First-principles data

GGA-PBEsol run on A15 V3Pd, substitutional Fe impurity at the Pd site (Fe_Pd), 25% Fe finished: density of states within about 0.4 eV of the Fermi level = 1.160 states/eV per atom